Computed values

At the r²SCAN level, O_i in an Mo(110)/a-Al2O3/Mo(110) stack (3.8 Å from the outermost electrode plane at interface 1, in a-Al2O3, 8.9×10¹³ cm⁻²) (remark: one site in one model; includes another atom's leaving its site; includes a wider rearrangement of the stack; another form of the defect shifts it differently; only its sign was checked against measurements) shows a Δφbn (positive if EWF rises) of -0.05 eV. At the RPBE//rev-vdW-DF2 level, acac adsorbed on Al/Co-terminated CoAl(110) (acac: acetylacetonate) (remark: the same calculation in rev-vdW-DF2 missed its lab check) shows a formation energy (gas-phase references: CH4, H2O, H2) of 6.07 eV.